Computed values

ordered Cd0.5Hg0.5Te in R3m was studied in Stillinger-Weber (force field), where its V/N equals 33.8 Å3/atom. Within PBE, HfTiN2 in Pmmn (at 1.5 GPa) is found to have an electronic DOS g(E_F) of 0.298 states/eV per atom. Within LDA, CdTiPAs in R3m (+2% biaxial strain in the (0001) plane) is found to have a minimum optical phonon frequency ω_min at the Γ point (imaginary modes negative) of 49.79 cm^-1. In5Sb4Bi in I-4m2 was studied in PBE, where its a equals 4.726 Å, its length of lattice vector c equals 33.34 Å, its theoretical density equals 5.665 g/cm3 and its average nearest-neighbor distance ⟨d_NN⟩ equals 2.886 Å.